## In migration along the Σ5 (210)[001] symmetric tilt grain boundary in fcc Rh
RPBE results
remark: the same calculation in r2SCAN missed its lab check
energy of the segregated solute minus that at its most stable site in bulk Rh: -0.75 eV

## Si diffusion along the coherent interface of Rh(111) with Ru(0001), 1:1 surface unit cells, twist angle 0°, in-plane strain in Ru of -0.6% and -0.6%
RPBE results
remark: the same calculation in r2SCAN missed its lab check; an idealized interface
energy of the segregated solute minus that at its most stable site in bulk Rh: 0.04 eV

## O diffusion along the coincidence-site-lattice interface between Rh(111) and N-terminated WC-structured TaN(0001), 16:13 surface unit cells, twist angle 13.9°, in-plane strain in TaN of 1.5% and 1.5%
RPBE results
remark: the same calculation in r2SCAN missed its lab check; an idealized interface
energy of the segregated solute minus that at its most stable site in bulk Rh: -1.51 eV

## Sc atom migration along the coincidence-matched Rh(111)/TiN(111) heterointerface with Ti-terminated TiN, 16:13 surface unit cells, twist angle 13.9°, in-plane strain in TiN of -0.4% and -0.4%
RPBE results
remark: the same calculation in r2SCAN missed its lab check; an idealized interface; metastable, as the host can rebuild around the defect
energy of the segregated solute minus that at its most stable site in bulk Rh: -0.05 eV

## Ca diffusion along the coincidence interface of Rh(111) with Al-terminated α-Al2O3(0001), matched at 3:1 surface cells, rotated by 30°, Al2O3 strained by -2.2% and -2.2%
RPBE results
remark: the same calculation in r2SCAN missed its lab check; an idealized interface; the cell's two interfaces act on each other across the thin layer
energy of the segregated solute minus that at its most stable site in bulk Rh: -2.21 eV

## fluorine diffusion along the CSL heterointerface of Rh(111) and β-phase Si3N4(0001), 25:3 surface unit cells, twist angle 30°, in-plane strain in Si3N4 of 2% and 2%
PBEsol results
remark: the same calculation in r2SCAN missed its lab check; an idealized interface; metastable, as the host can rebuild around the defect
energy of the segregated solute minus that at its most stable site in bulk Rh: -3.17 eV